Computed values

TlPb2InS4 in #65 was studied in r2SCAN+rVV10, where its E_f equals -0.7 eV atom⁻¹.